First-principles data

| crystal | case | method | remark | result |
|---|---|---|---|---|
| water-only wet etch step on an oxidized Nb nitride surface (cluster NbO(OH)2-NHNbO(OH)2, Nb-N bond hydrolyzed) | +3 explicit H2O, pure H2O, hydrolysis | LC-ωPBE-D3(BJ)/SMD//B3LYP-D4 | this method missed its lab check; the change with temperature is unreliable; the metal has fewer neighbors than in many solids, so may react far more easily than its film; the metal may hold too few waters; ωB97M-V's barriers on metals are below measured ones; forms with a further bridge, which can be much lower, were left out | log10 of the Eyring rate per bond in s⁻¹ (80 °C, in pure water) 8.0; log10 of the Eyring rate per bond in s⁻¹ (160 °C, in pure water) 9.1 |
| scission of the Si-N bond of Si(NH2)3-N(SiH3)2 (a Si3N4 model cluster) by OH⁻ in aqueous solution | 3 additional explicit water molecules, 1 M etchant, associative mechanism | ωB97M-V/C-PCM//B3LYP-D4 | this method missed its lab check; the change with temperature is unreliable; ωB97M-V's Si-N barriers are far below those from measured etch rates | log10 of the Eyring rate per bond in s⁻¹ (80 °C, 1 mol/L of etchant) 1.7 |